With r²SCAN+rVV10 + transition-state theory with a kT/h prefactor, we obtain for an O vacancy near the interface of amorphous Al2O3 on ZnO(11-20) (3.8 Å into the ZnO from interface 1, total charge 0, reaction: the O vacancy + H2 → 2 H on its cations) (remark: one path at one site in one model; not checked against measurements) a log10 k_−1 (k_−1 in s⁻¹, reverse step, ZPE-corrected) at 125 °C of -5.7 and a log10 k_−1 (k_−1 in s⁻¹, reverse step, ZPE-corrected) at 400 °C of 2.2.

Calculations on a Si dangling bond (three O back bonds) near the SiO2/Si(001) interface (model 3) (3.6 Å into the amorphous SiO2 from interface 2, total charge 0, reaction: Si• + H2O → Si-OH + H) with r²SCAN + transition-state theory with a kT/h prefactor (remark: one path at one site in one model; the bonds that change differ from those named; the products have a lower arrangement; not checked against measurements) yield a log10 k_−1 (k_−1 in s⁻¹, reverse step, ZPE-corrected) at 125 °C of 4.1 and a log10 k_−1 (k_−1 in s⁻¹, reverse step, ZPE-corrected) at 400 °C of 7.9.

Calculations on the •Si≡Si3 defect near the HfSiO4/Si(001) interface (0.5 Å into the Si from interface 2, the lower (001) face of Si against HfSiO4, total charge 0, reaction: Si• + H2O → Si-OH + H) with HSE06 + transition-state theory with a kT/h prefactor (remark: one path at one site in one model; the released atom ends up bonded, not free; an end point may not be fully relaxed; more than one step, with one saddle converged; not checked against measurements) yield a log10 k_−1 (k_−1 in s⁻¹, reverse step, ZPE-corrected) at 125 °C of 0.7 and a log10 k_−1 (k_−1 in s⁻¹, reverse step, ZPE-corrected) at 400 °C of 5.9.

Calculations on dangling bond on a germanium atom with two Ge and one O nearest neighbors, in the vicinity of the Al2O3/Ge(001) interface (0.3 Å into the Ge from interface 2, the lower (001) face of Ge against Al2O3, total charge 0, reaction: Ge-H → H in one of that atom's back bonds) with HSE06 + transition-state theory with a kT/h prefactor (remark: one path at one site in one model; the bonds that change differ from those named; the products have a lower arrangement; not checked against measurements) yield a log10 k_−1 (k_−1 in s⁻¹, reverse step, ZPE-corrected) at 125 °C of 8.9 and a log10 k_−1 (k_−1 in s⁻¹, reverse step, ZPE-corrected) at 400 °C of 10.7.

Calculations on a Si dangling bond (backed by two Si and one O) near the interface of Al2O3 on Si(001) (0.6 Å into the Si from interface 2, the lower (001) face of Si against Al2O3, total charge 0, reaction: Si• + NH3 → Si-NH2 + H) with HSE06 + transition-state theory with a kT/h prefactor (remark: one path at one site in one model; the bonds that change differ from those named; the released atom ends up bonded, not free; not checked against measurements) yield a log10 k_−1 (k_−1 in s⁻¹, reverse step, ZPE-corrected) at 125 °C of 0.6 and a log10 k_−1 (k_−1 in s⁻¹, reverse step, ZPE-corrected) at 400 °C of 5.9.

With HSE06 + transition-state theory with a kT/h prefactor, we obtain for a silicon dangling bond back-bonded to three carbon atoms near the interface of SiO2 with the (1-100) face of 4H-SiC (0.2 Å into the 4H-SiC from interface 1, total charge 0, reaction: Si• + H2O → Si-OH + H) (remark: one path at one site in one model; the products have a lower arrangement; not checked against measurements) a log10 k_−1 (k_−1 in s⁻¹, reverse step, ZPE-corrected) at 125 °C of 4.9 and a log10 k_−1 (k_−1 in s⁻¹, reverse step, ZPE-corrected) at 400 °C of 8.4.

Calculations on a near-interface Ge dangling bond with three Ge–Si back bonds in the SiO2/unstrained Si0.75Ge0.25(001) system (0.5 Å into the Si0.75Ge0.25 from interface 2, total charge +1, reaction: Ge-H + H in a bond of the channel → bare Ge + H2) with HISS + transition-state theory with a kT/h prefactor (remark: one path at one site in one model; may include a change elsewhere in the stack; the same calculation in HSE06 missed its lab check) yield a log10 k_−1 (k_−1 in s⁻¹, reverse step, ZPE-corrected) at 125 °C of 3.8 and a log10 k_−1 (k_−1 in s⁻¹, reverse step, ZPE-corrected) at 400 °C of 7.7.

With r²SCAN + transition-state theory with a kT/h prefactor, we obtain for a silicon dangling bond backed by two Si and one Ge near the interface of SiO2 on Si0.5Ge0.5(001) biaxially strained to Si (0.8 Å into the Si0.5Ge0.5 from interface 2, total charge 0, reaction: Si• + NH3 → Si-NH2 + H) (remark: one path at one site in one model; the bonds that change differ from those named; the released atom ends up bonded, not free; not checked against measurements) a log10 k_−1 (k_−1 in s⁻¹, reverse step, ZPE-corrected) at 125 °C of 2.9 and a log10 k_−1 (k_−1 in s⁻¹, reverse step, ZPE-corrected) at 400 °C of 7.2.